{"formula": "hydroxylated monoclinic HfO2(001), with 7.6 bridging OH per nm², then modified (OH replaced by F: 0.9 per nm²)", "case": "recoil ejection of F from the surface, kick along the outward normal to the F atom, which has 2 F-Hf bonds to the surface and lies 0.60 Å below the highest atom, 1.06 nm² cell at 0 K, one trajectory after a recoil of 9.518 eV", "xc": "r2SCAN molecular dynamics", "remark": "the fragment may still share charge with the slab where its flight was stopped", "gain in potential energy (at 5.58 fs) [eV]": 0.98, "gain in potential energy (at 11.61 fs) [eV]": 2.48, "gain in potential energy (at 17.13 fs) [eV]": 3.49, "gain in potential energy (at 24.39 fs) [eV]": 4.37, "gain in potential energy (at 32.31 fs) [eV]": 5.03, "gain in potential energy (at 39.35 fs) [eV]": 5.41}